Simulation summary

Within r2SCAN+rVV10, RhSbTe (#198) is found to have a formation energy of -0.6 eV/atom.

A (110)-oriented surface of Mg$_{2}$ReIr$_{4}$B$_{2}$As (#127) was studied in r²SCAN, where its surface energy equals 1.2 J/m2.

Within HSE06, Ag$_{10}$Si$_{3}$S$_{11}$ (#2) is found to have a magnetic moment of 0.0 μB/atom.

Within HSE06 (on a learned potential's structures, which DFT didn't relax again where its forces were small, with any size correction from that potential's own relaxations, and in HSE06's lattice), Ba4Zr3TiO12 (P4/mmm) (remark: here with no correction for the supercell's size) is found to have a migration barrier for O by vacancies along the easiest path, by HSE06 of 0.54 eV.